At the LAK on r²SCAN geometries level, a Ga atom (bonded to 4 O at 1.82 to 1.89 Å) in amorphous In-Ga-Zn oxide (In:Ga:Zn = 5:1:3) (defect-free, quenched sample 3) (remark: such values missed their lab check; a learned potential made the glass) shows a ⁷¹Ga QCC (C_Q) of 14.0 MHz.
According to r²SCAN, Li2CuSn2 (I41/amd, No. 141) (relaxed using the r2SCAN functional) has a Fermi velocity averaged over the Fermi surface of 8.92 ×10⁵ m/s.
According to r²SCAN+rVV10, the reaction Si-CH3 + HCl → Si-Cl + CH4 of one molecule with one Si-CH3 bond in amorphous Si36N22C28H54 (SiCN:H, [H] = 39 at.%) (single typical site, bond length 1.87 Å, first shell of target Si: 4 C, of leaving C: 3 H and 1 Si, angles to the bond at C: 111°, 111°, 112°) (remark: the glass is a bond-switching model) has a calculated Eg(Γ) before the molecule arrives of 3.89 eV, a calculated cell bandgap at the Γ point with the molecule adjacent, prior to reaction of 3.94 eV and a calculated product-state energy gap of the cell at the Gamma point of 3.98 eV.
According to r²SCAN+rVV10, Pd lattice-matched in-plane to an Mo(100) substrate (remark: this method missed its lab check on wetting; the slab's magnetism may be an artefact) has a −E_ads per atom for the first monolayer, relative to free atoms (positive = bound) of 5.23 eV and an overlayer-to-subsurface energy difference per atom, E_sub − E_surf, for the first ML capped by one substrate layer of 1.97 eV.
At the PBE0-D3(BJ) on r²SCAN+rVV10 geometries level, one CO molecule in a-C:H with 36 at.% H (modeled as C96H54) (min.-energy site, 1 cell, d(center–nearest atom) = 2.67 Å in pristine glass, min. contact d(O···H) = 2.52 Å) (remark: not checked against measurements; the glass is a bond-switching model; for the intact gas, which may also react with the glass) shows an incorporation energy relative to the isolated gas species (negative if bound) of -0.33 eV.
According to PBE0-D3(BJ), the gas-phase reaction ZrH3 → ZrH2 + H has a d_reactant(Zr-H), leaving ligand of 1.856 angstrom, a Wiberg-Mayer bond order to the leaving group (total) of 0.89, a relaxed force constant of the breaking bond of 157 N/m, a net Bader charge on the leaving group in the reactant of -0.57 e and a vertical electronic dissociation energy (unrelaxed fragments) of 301 kJ mol⁻¹.
According to CCSD(T)//ωB97X-D3(BJ), the gas-phase dissociation GeMe3F → GeMe3 + F (remark: not checked against measurements) has a bond strength (BDE, 0 K) of 5.83 eV.
At the r²SCAN+rVV10 level, P42/nmc-phase HfO2 whose cation sites are 3.12% Gd and whose anion sites are 1.56% F (zero stress, one Hf31GdO63F special quasirandom structure (SQS)) (remark: not checked against measurements) shows a shortest axis of the pseudocubic unit cell of 5.061 angstrom, an intermediate axis length of the pseudocubic unit cell of 5.062 angstrom and a longest cell edge in the pseudocubic setting of 5.189 angstrom.
According to LAK on r²SCAN geometries, an In atom (bonded to 6 O; 3.40 Å from the defect) at an O vacancy (charge +2; the missing O was bonded to 1 In and 2 Ga; nearest metals In at 2.2 Å, Ga at 2.2 Å, Ga at 2.3 Å, In at 3.4 Å and Zn at 3.4 Å) in amorphous 2:3:1 indium-gallium-zinc oxide (remark: such values missed their lab check, which had only other elements; a learned potential made the glass) has a ¹¹⁵In C_Q of -244 MHz.
According to r²SCAN ΔSCF on r²SCAN+rVV10 geometries, a Zr atom (in Cl3Zr; bonded to 3 Cl, and to 3 O of the surface) of the adsorbed product of the step O-H* + ZrCl4 → O-ZrCl3* + HCl on (-111)-oriented monoclinic HfO2 after surface hydroxylation (2.3 × 10¹⁴ terminal and 2.3 × 10¹⁴ bridging OH groups/cm²) (0.76 nm⁻² coverage) (remark: not checked against measurements; the product may have lower forms; less sure for a transition metal in a compound) has a Zr 3d5/2 core-level shift with respect to Zr bound to 4 Cl atoms in gaseous ZrCl4 of -2.13 eV, a Zr 3d5/2 CLS in the initial-state approximation, relative to Zr bonded to 4 Cl in an isolated ZrCl4 molecule of -0.96 eV and a final-state component ΔE_final of the Zr 3d5/2 shift from Zr bonded to 4 Cl in ZrCl4 gas of -1.17 eV.
According to ωB97M-V/C-PCM//B3LYP-D4, the aqueous oxidation of the Si-Si bond of SiH-Si under the dimer of a nine-atom cage cut from Si(100) and capped with H (a cluster model of silicon) by HO2⁻ (3 further explicit waters, etchant at 1 mol/L, multistep oxidation) (remark: this method missed its lab check; the vibrations don't confirm a saddle) has a G(TS1) − G(separated reactants) for Si–O formation at 25 °C of 26.4 kJ mol⁻¹.
At the r²SCAN ΔSCF level, an O atom (neighbours Ga at 1.82 Å (which has 4 O), Zn at 1.92 Å (4 O), In at 2.14 Å (6 O); 3.97 Å from the defect) at interstitial H (charge -1; as H on metal; nearest metals Zn at 1.7 Å, In at 1.8 Å, Zn at 2.9 Å, In at 3.2 Å and Ga at 3.3 Å) in low-density amorphous structure of InGaZnO4 at 4.75 grams per cubic centimetre (remark: not checked against measurements; a learned potential made the glass; usually not the lowest form at this charge; without the cell's charged background, about 0.2 eV higher per unit of positive charge) shows an EB(O 1s) − ⟨EB(O 1s, defect-free film)⟩ of -0.60 eV.
At the scalar-relativistic CCSD(T) level, an isolated pair of neutral Ca and Ba atoms (lowest electronic state found, head-on collision, by centre-of-mass energy) (remark: not checked against measurements; less sure, as one determinant describes the pair poorly) shows a r_min at 3 eV of 2.442 angstrom.
According to PBE0-D3(BJ) on r²SCAN+rVV10 geometries, the reaction Hf-O + HF → Hf-F + H-O of one molecule with one Hf-O bond in amorphous-phase Hf2Si2O5N2 (at one 1.89 Å bond picked as typical, with the attacked Hf bonded to 3 O and 2 N, and the leaving O to 1 Si and 1 Hf at an angle of 157° to the bond) (remark: barely checked against measurements; a learned potential made the glass; probably about 0.2 eV too low, to judge by coupled cluster on molecules; the search is unsure in glasses with a metal; the attacked bond doesn't fully break) has a TS energy (relative to the isolated molecule and bare glass) of 0.47 eV and an activation barrier ΔE‡ referenced to the molecule's most stable precursor state at the bond of 0.95 eV.
According to RPBE//rev-vdW-DF2, Ru(CH3NC(CH3)NCH2)(Me-amd) adsorbed on Ru(0001) (Me-amd: N,N'-dimethylacetamidinate) (remark: the same calculation in rev-vdW-DF2 missed its lab check) has a formation energy referenced to solid Ru and gas-phase CH4, NH3 and H2 of 11.91 eV.
At the r²SCAN + transition-state theory with a kT/h prefactor level, O vacancy in the vicinity of the a-InGa3Zn2O8/a-Al2O3 interface (1.3 Å into the amorphous Al2O3 from interface 2, total charge +1, reaction: H in the O vacancy → the vacancy + H on a nearby anion) (remark: one path at one site in one model; not checked against measurements) shows a log10(kf/s⁻¹) with zero-point energy correction at 125 °C of -10.3, a log10(kf/s⁻¹) with zero-point energy correction at 400 °C of -0.6, a log10 kr (s⁻¹, ZPE-corrected, T = 125 °C) of 5.2 and a log10 kr (s⁻¹, ZPE-corrected, T = 400 °C) of 8.6.
At the HSE06 on r²SCAN geometries level, an O atom (bonded to 2 Ga and 2 Zn; to 2 Ga and 1 Zn without the defect; 3.03 Å from the defect) at interstitial H (charge -1; as H on metal; nearest metals Zn at 1.6 Å, Zn at 1.9 Å, Zn at 2.6 Å, Zn at 2.8 Å and Zn at 2.9 Å) in amorphous 1:1:4 indium-gallium-zinc oxide (remark: such values missed their lab check; a learned potential made the glass; usually not the lowest form at this charge; includes a lasting rearrangement of the glass) shows a C_Q (e²qQ/h) of ¹⁷O of 5.72 MHz.
At the LDA level, Ca and Ti co-doped wurtzite AlN (16.7% and 16.7% of cation sites, respectively) ((0001) film, biaxial strain ε = -3%, one quasi-random cation arrangement in an Al32Ca8Ti8N48 cell) (remark: the same calculation in r2SCAN+rVV10 missed its lab check) shows an ε∞ (E ⊥ c) of 5.63 and an ε∞ parallel to c of 5.86.
At the optB88-vdW//rev-vdW-DF2 level, Si2H6/Cu(111) (remark: the same calculation in rev-vdW-DF2 missed its lab check on binding energies; an adsorbate has partly split) shows an adsorption Gibbs free energy ΔG_ads(T, p) at T = 200 °C and p = 10 Pa, harmonic approximation of 0.39 eV, an adsorption Gibbs free energy ΔG_ads(T, p) at T = 300 °C and p = 10 Pa, harmonic approximation of 0.65 eV and an adsorption Gibbs free energy ΔG_ads(T, p) at T = 400 °C and p = 10 Pa, harmonic approximation of 0.90 eV.
At the PBEsol level, polar orthorhombic (Pca21) ZrO2 with In on 3.12% of the cation sites and Nb on 3.12% of the cation sites (stress-free, one quasi-random Zr30InNbO64 cell, uniform polarization reversal with oxygen crossing the cation planes, through Pbcm) (remark: the same calculation in r2SCAN+rVV10 missed its lab check; real films switch at far lower fields) shows an Ec,int from the path's maximum slope, forward direction of 14.3 MV/cm and a theoretical intrinsic coercivity from the steepest slope of the polarization-reversal path, backward of 14.3 MV/cm.
According to r²SCAN+rVV10, initially bare Si0.5Ge0.5(100), with buckled dimers (p(2×2)), after adsorbing 6.5 Br per nm² (1.23 nm² cell) (remark: one random arrangement of the alloy) has an avg. Bader partial charge prior to modification, surface Si binding 1 added Br of 0.03 e, a mean Bader charge of surface Si bonded to 1 added Br, after modification of 0.84 e, a mean bond distance ⟨r⟩ before surface treatment for the surviving backbonds to Ge and Si of a surface Si atom to which the treatment attaches 1 Br of 2.382 angstrom and a bond distance averaged over the intact back bonds from surface Si carrying 1 added Br to its Ge and Si neighbors, after modification of 2.399 angstrom.
At the LDA on r²SCAN+rVV10 geometries level, an isolated slab with 6 metal-atom layers built from bulk ferroelectric Pca21 Hf0.5Zr0.5O2 in the (100) orientation (polar axis along c, alternating Hf and Zr planes, 1 HF adsorbed per 26 Å² surface cell on each side) (remark: not checked against measurements) shows a surface energy γ (mean of both faces, relative to the crystal and free HF at 0 K) of 0.07 J/m², a total energy referenced to the bulk monoclinic (P21/c) crystal and isolated HF molecules at T = 0 K of 62.0 meV per cation, an E(parent bulk) − E(monoclinic P21/c bulk) of 43.3 meV per cation and a [E(slab + n HF) − E(bare slab) − n E(HF)]/n of -2.788 eV.
At the PBEsol on rescaled r²SCAN geometries level, a freestanding 0.64-nm-thick (001)-oriented thin film of RhSi (Pnma, No. 62) (8-atomic-layer slab, Si-terminated on both sides, unrelaxed spacing of 0.93 Å to the subsurface Rh layer) (remark: this method missed its lab check on elements' work functions) shows a WF of 4.88 eV.
According to r²SCAN+rVV10, In and Y co-doped wurtzite AlN (16.7% and 16.7% of cation sites, respectively) (zero stress, one Al32In8Y8N48 special quasirandom structure (SQS)) has an average Born effective charge of Al perpendicular to the c axis of 2.60 e, a mean Z*∥(Al), parallel to c of 2.71 e, an average Born effective charge of In perpendicular to the c axis of 2.68 e, a mean Z*∥(In), parallel to c of 2.92 e, an average Born effective charge of Y perpendicular to the c axis of 3.18 e and a mean Z*∥(Y), parallel to c of 3.32 e.